Calculations on a Zn–vacancy defect pair (Zn(Al)–V(Al)) in α-aluminium oxide (charge -2, spin 1, about C1 symmetry, nucleus: Al with 6 O at 1.83 to 1.96 Å, 4.66 Å from the atom with the most spin) with PBEsol on HSE06 geometries (remark: the isotropic part lacks core polarization) yield a ²⁷Al Fermi contact coupling A_iso of -8.42 MHz and a ²⁷Al anisotropic hyperfine constant b (A∥ = a + 2b) of 0.52 MHz.
With r²SCAN on HSE06 geometries, we obtain for a Ca–H defect pair (Ca(Al)–H(i)) in wurtzite aluminium nitride (charge +1, spin 1/2, about C1 symmetry, nucleus: Al with 4 N at 1.85 to 1.94 Å, 1.94 Å from the atom with the most spin) (remark: the isotropic part lacks core polarization) a ²⁷Al Fermi contact coupling A_iso of -21.8 MHz and a ²⁷Al anisotropic hyperfine constant b (A∥ = a + 2b) of 0.82 MHz.